* amorphous B75N16C9 at 2.434 g/cm³: r2SCAN (remark: a learned potential made the glass) static dielectric constant 13.122